Calculated properties

Calculations on rock-salt NbC (-0.8% biaxial strain in the (001) plane) with GGA-PBE (remark: without LO-TO splitting) yield a highest-frequency Γ mode without LO–TO splitting of 543 cm-1. As measured, unstrained NbC (Fm-3m) has a zone-centre TO phonon of 17 THz (zone-centre optical mode, TO and LO not distinguished).
With GGA-PBE, we obtain for InBP2 (space group R3m) (-2.4% biaxial strain in the (0001) plane) a volume per atom of 18 Å³ per atom.
Calculations on Ca3In2As4 (space group Pnnm) (-1.5% biaxial strain in the (010) plane) with GGA-PBEsol yield a volume per atom of 25 Å³ per atom.
With PBE+D4, we obtain for AlGaIn2As4 (space group Pmm2) (remark: doubtful: the gap is so narrow that the bands may be inverted) a reciprocal of the direction-averaged inverse hole effective mass of 0.058 m_e.